DFT results

La-doped tetragonal (P42/nmc) Hf0.75Zr0.25O2 with La on 6.25% of cation sites and compensating vacancies on 1.56% of O sites (fully relaxed, single Hf23Zr7La2O63 SQS) was studied in r2SCAN+rVV10 (remark: the tetragonal cell is distorted, and is tetragonal only on average), where its cell volume per cation equals 33.88 Å³. A Si atom (in C4H13N2Si; bonded to H and 2 N, and to O of the surface) of reacted SiH(NMe2)3 (split into C4H13N2Si (on Hf and O) and C2H6N (on Hf)) on clean monoclinic HfO2(001) slab (coverage 0.95 × 10¹⁴ cm⁻²) was studied in r2SCAN ΔSCF on r2SCAN+rVV10 geometries (remark: not checked against measurements; the surface is metastable, as it has a lower form; other products may be lower), where its Si 2p3/2 core-level shift relative to Si bonded to H and 3 N in gas-phase SiH(NMe2)3 equals 0.58 eV, its initial-state part of the Si 2p3/2 shift (relative to Si bonded to H and 3 N in gaseous SiH(NMe2)3) equals 1.61 eV and its final-state (screening) part of the Si 2p3/2 shift (relative to Si bonded to H and 3 N in gaseous SiH(NMe2)3) equals -1.03 eV. Pd_Ga in α-GaN (charge 0, spin 3/2, about C3v symmetry, nucleus: Pd with 4 N at 2.09 Å, part of the defect and with the most spin) was studied in PBEsol on HSE06 geometries (remark: transition-metal guests' couplings missed their lab check; the orbital term is left out, and may be large), where its axial term (A∥ − a)/2 of the hyperfine interaction with the palladium-105 nucleus equals 0.05 MHz. In_P in ZB InP (total magnetic moment 3 μB for q = +1 and 2 μB for q = 0) was studied in r2SCAN (remark: such energies were too low in their lab check), where its vertical emission energy for radiative electron capture at charge state +1 equals 0.34 eV, its vertical defect-to-conduction-band transition energy, initial charge 0 equals 0.80 eV, its vertical PL energy, valence band hole captured by the defect at q = 0 equals 0.23 eV and its vertical optical ionization energy, hole to the valence band, initial charge state +1 equals 0.69 eV. The etch step (*Ge)GeH2Cl + HCl(g) → *GeH + GeH2Cl2(g) (HCl breaking the last Ge-Ge back bond) on Ge(111), with one H on each top Ge atom (1.25 nm² cell) was studied in HSE06-D3(BJ)//r2SCAN+rVV10 (remark: not checked against measurements), where its adsorption energy ΔE_ads of the unreacted species (more negative = more strongly bound) equals -0.27 eV, its E(separated products) − E(separated reactants) equals 0.17 eV, its E(adsorbed products) − E(separated reactants) equals -0.18 eV and its E_des of the gaseous product equals 0.35 eV. Within r2SCAN+rVV10, the reaction Al* + 3 F* + 2 Hacnac(g) → Al vacancy + AlF(acnac)2(g) + 2 HF(g) (acnac = 4-iminopent-2-en-2-olate) at a top Al atom (originally bonded to 6 F) on α-AlF3(01-12) at its sixfold-coordinated site (periodic surface cell, 1.92 nm² in area) (remark: this method missed its lab check on which materials etch) is found to have an overall reaction energy per atom removed of 4.86 eV. the wet-etch step in which HF and H3O⁺ in water jointly break the Si-N bond of the SiCN cluster model Si(OH)3-NHSi(CH3)3 (1 M pre-complexed etchant, +3 explicit H2O, associative route) was studied in LC-ωPBE-D3(BJ)/SMD//B3LYP-D4 (remark: this method missed its lab check; ωB97M-V's Si-N barriers are far below those from measured etch rates), where its Gibbs free energy barrier at 25 °C (largest rise from the reactants or any preceding minimum) equals 40.3 kJ/mol and its log10 k (Eyring, per bond, k in s⁻¹, 25 °C, 1 M preassociated etchant) equals 5.7. Within rev-vdW-DF2, a bilayer of GaSe-type GaInS2 (S-In-Ga-S from the bottom) on HfSe2 sliding from AbC AccA to AbC BaaB stacking (sites lettered from the bottom, anions in capitals, strained to a common lattice) (remark: not checked against measurements) is found to have a lattice const. of 3.734 Å, a change in the electrostatic potential rise from the vacuum below to the vacuum above of -67.1 mV and a switchable vertical polarization in 2D (half the absolute difference in areal dipole density between the two states) of 0.297 pC/m. Within PBE0-D3(BJ)/SMD//B3LYP-D4, the aqueous cleavage of the Zn-O bond of Zn(OH)(H2O)2-OGa(OH)2(H2O) (a cluster model of an oxide of In, Ga, Zn or Sn, such as IGZO or ITO) by HCl (3 further explicit waters, etchant at 1 mol/L, its parts already together, a path on which the metal first binds the new group) (remark: this method missed its lab check; includes the metal's uptake of water; the metal may hold too few waters; forms with a further bridge, which can be much lower, were left out) is found to have a ΔG of TS1 for Zn-Cl bond formation at 25 °C with respect to the separate reactants of -43.8 kJ/mol. Within HISS, Os on Ti's site in tetragonal SrTiO3 [I4/mcm] (net spin 1 μB at charge +3 and 2 μB at charge +2) (remark: depends on the cell's size; may include a distortion of the host itself; such values missed their lab check) is found to have a relaxation energy in charge state +3, from the equilibrium geometry of charge state +2 of 0.91 eV, a S (q = +3, from the q = +2 geometry) of 16, an effective phonon energy ħΩ in charge state +3, along the +3/+2 configuration coordinate of 47 meV, a relaxation energy in charge state +2, from the equilibrium geometry of charge state +3 of 0.95 eV, a S (q = +2, from the q = +3 geometry) of 17 and an effective phonon energy ħΩ in charge state +2, along the +3/+2 configuration coordinate of 47 meV. Within PBEsol ΔSCF on r2SCAN+rVV10 geometries, a C atom (in C4H12NO3Si; bonded to H, N, O and C) of the adsorbed product of the step O-SiH2(NEt2)* + O3 → O-SiH2(NEtCHMe-OOOH)* (earlier: SiH2(NEt2)2 binds at O-H and loses NEt2 as HNEt2) on α-cristobalite SiO2(101) with 4.9 single silanols per nm² (coverage 0.61 per nm²) (remark: its lab check passed, but had no case like this; the product may have lower forms) is found to have a C 1s binding energy (referenced to the vacuum level of the adsorbate-free surface, calibrated to one measured line) of 293.01 eV. An O atom (bonded to 1 Ga and 2 Zn; 3.87 Å from the defect) at an O vacancy (charge 0; the missing O was bonded to 1 Ga and 2 Zn; nearest metals Zn at 1.6 Å, Ga at 1.6 Å, Zn at 2.1 Å, Zn at 3.3 Å and Ga at 3.3 Å) in a-In–Ga–Zn–O with cation ratio In:Ga:Zn = 1:1:2 was studied in r2SCAN (remark: not checked against measurements; a learned potential made the glass; includes a lasting rearrangement of the glass; with the core hole its sign may differ), where its initial-state O 1s binding energy relative to the average for oxygen in the defect-free film equals -0.14 eV and its ΔEB(O 1s, initial state) with respect to the same site in the defect-free cell equals 0.20 eV. Within PBEsol, a superlattice of alternating (100) layers of anatase TiO2 and GeO2 (2 and 1 cation planes in turn, stress-free, space group Imma) (remark: not checked against measurements) is found to have an ω_min of the optical phonons at Γ (36-atom cell, nonanalytic term excluded) of 104 cm⁻¹ and a highest long-wavelength optical phonon frequency (36-atom cell, no longitudinal-transverse splitting) of 810 cm⁻¹. Within HSE06 on r2SCAN+rVV10 geometries, Ca-Nb codoped zincblende GaN with 16.7% and 8.33% of the cations replaced, respectively (fully relaxed, single Ga36Ca8Nb4N48 SQS) (remark: this method missed its lab check) is found to have a computed E_gap (counting any defect levels) of 1.7 eV. Within r2SCAN on r2SCAN+rVV10 geometries, a substrate-free Hf0.5Zr0.5O2 film 6 cation layers thick, cut parallel to the (-111) plane of the monoclinic P21/c crystal (Hf and Zr in alternate planes, bare, doped with 1 N for O and 1 F for O per 44 Å² cell, dopants in the outermost cation layer) (remark: the same calculation in r2SCAN+rVV10 missed its lab check) is found to have a ΔE_seg referenced to the centre of the slab (negative favours segregation) of -0.692 eV per N. Cl on Te's site in ZnTe [F-43m] (net spin 1 μB at charge 0 and 0 μB at charge -1) was studied in DD-r2SCAN (remark: one charge is never the lowest (negative U)), where its (0/-) acceptor level above the valence band equals 1.33 eV and its (0/-) acceptor level below the conduction band equals 1.16 eV.